LDA run on AgAu₅Sn₂ (space group No. 6) (remark: doubtful) finished: cell length a = 5.278 Å, cell length b = 4.700 Å, c-axis length = 5.846 Å, lattice parameter β (conventional cell) = 93.60 deg
PET-OMAD-S (machine-learned potential) run on RhAg₃Sn₄ (space group No. 10) finished: wavenumber of the lowest-lying optical phonon at the Brillouin zone centre (negative if imaginary) = 36.83 cm^-1
PBEsol run on TiSnO₄ (space group No. 5) finished: calculated bandgap energy = 2.36 eV
PET-OMAD-S (machine-learned potential) run on SnPtSe₄, two-dimensional crystal, strained +1% along both in-plane axes (remark: without LO-TO splitting) finished: highest optical phonon frequency at Γ = 228 cm^-1